Calculated properties

According to r2SCAN, ordered Ru-for-W substitution (1 per 16 W sites) in tungsten in Im-3m (uncharged W15Ru ordered cell, symmetry Pm-3m) has an average cell edge a reduced to the host unit cell of 3.158 Å.
According to RPBE, ordered P-for-Ge substitution (1 per 16 Ge sites) in germanium in Fd-3m (neutral Ge15P supercell, space group F-43m) has an average cell edge a reduced to the host unit cell of 5.819 Å.